First-principles data

Compound, Space group, System, Theory, Remark, Result, expt.
K4Cu2Te2S, P-1, -, r2SCAN, -, magnetic moment 0.00 Bohr magnetons per atom, -
hexagonal CuMo2N3, No. 187, compare: mixture, RPBE, -, volume calculated with the RPBE functional 11.00 Å^3/atom; RPBE formation energy -0.154 eV/atom, -
orthorhombic W22N23, No. 65, -, r2SCAN, -, bulk elastic modulus 360 GPa, -
hexagonal W3C2, No. 194, -, r2SCAN, -, magnetic moment 0.00 Bohr magnetons per atom, -
CsMgSb, P4/nmm, -, r2SCAN+rVV10, -, computed minimum direct band gap 1.21 eV, -
(210) tetragonal MoBe12 surface, No. 139, -, r2SCAN, -, γ_surf 2.59 J/m^2, -
BiTeI, P3m1, -, r2SCAN+D4, -, computed difference between the minimum direct gap and the fundamental band gap of the freestanding monolayer 0.35 eV; single-layer E_vac − E_VBM (E_vac − E_F for a metal) 6.01 eV; work function difference ΔΦ between the two faces of a free-standing layer 0.40 eV; computed band gap increase from bulk to freestanding monolayer 0.35 eV; 2D magnetization M_2D of a freestanding layer 0 μB per nm², -
Mg11GaSe4S8, P1, -, r2SCANh, -, formation energy from the elements -1.50 eV/atom, -
(111) cubic HfAl2 surface, No. 227, -, r2SCAN, -, γ_surf 1.63 J/m^2, -
monoclinic BaNd2Ir2H12Te, No. 12, -, r2SCAN, -, mean atomic volume 12.6 Å^3/atom, -
trigonal actinium(III) oxide, No. 164, -, r2SCAN, -, crystal density 9.09 g/cm3; cohesion energy 6.70 eV/atom, "density = 9.19 g/cm³ (hexagonal, 293 K)"
rhombohedral HgNb2S4, No. 166, -, r2SCAN+rVV10, -, crystal density 5.98 g/cm3; cohesion energy 4.85 eV/atom; DOS at E_F 0.652 per eV per atom, -
Ba4Al6O12(O2), Cmc21, -, r2SCAN, -, ΔE vs. competing phases 83 meV per atom; cohesion energy 5.98 eV/atom, -
MnFe4Co6Si, Immm, -, r2SCAN, -, shear modulus G 123 GPa; Young's modulus 309 GPa, -
orthorhombic CsBa4Sn4, No. 59, -, r2SCAN+rVV10, -, bulk elastic modulus 11 GPa, -
Ag2HfI2Cl4, P2/c, -, r2SCAN+rVV10, -, crystal density 4.97 g/cm3; ΔE vs. competing phases 8 meV per atom; cohesion energy 3.67 eV/atom, -
(001) tetragonal CsLi2BaPt2 surface, No. 129, -, r2SCAN+rVV10, -, workfunction 1.85 eV, -
Ag2TeO2F4, Pbcn, -, r2SCAN, -, crystal density 5.50 g/cm3; ΔE vs. competing phases 15 meV per atom; cohesion energy 3.27 eV/atom, -
(20-21) hexagonal Mg3Se2S surface, No. 194, -, r2SCAN, -, γ_surf 0.69 J/m^2, -
MoIn31Sn16Te16, P2, -, r2SCAN+rVV10, -, mean atomic volume 35.6 Å^3/atom, -
triclinic Ba5TaMo4O9F21, No. 1, -, r2SCAN, -, crystal density 5.09 g/cm3; ΔE vs. competing phases 14 meV per atom; cohesion energy 5.37 eV/atom, -
MgMoN2, P63/mmc, -, HSE06, -, computed band gap E_g 1.26 eV, -
(2-1-13) trigonal NaLiZr4N6 surface, No. 151, -, r2SCAN, -, γ_surf 1.33 J/m^2, -
tetragonal Li7BiTe2, No. 139, -, r2SCAN+rVV10, -, bulk elastic modulus 28 GPa, -
cubic Ag2Rh2O7, No. 227, -, SCAN, -, formation energy from the elements -0.56 eV/atom, -
hexagonal La2CuAl3, No. 191, -, r2SCAN, -, magnetic moment 0.00 Bohr magnetons per atom, -
hexagonal magnesium scandium selenide, No. 178, -, r2SCAN, -, crystal density 4.38 g/cm3; ΔE vs. competing phases 64 meV per atom; cohesion energy 4.61 eV/atom, -
cubic Ca2Ir, No. 225, -, r2SCAN+rVV10, -, magnetic moment 0.00 Bohr magnetons per atom, -
orthorhombic strontium zinc oxide, No. 62, -, "r2SCAN+U, scaled to measurement", -, Mn²⁺ emission energy (r2SCAN+U) 2.21 eV, -
cubic Ba26LaO27, No. 225, -, r2SCAN, -, formation energy from the elements -2.78 eV/atom, -
cubic MnRuAl2, No. 225, -, r2SCAN, -, mean atomic volume 13.6 Å^3/atom, -
Y4Bi4AuRhSn6O28, P1, -, r2SCANh, with spin-orbit coupling, ΔE vs. competing phases 52 meV per atom, -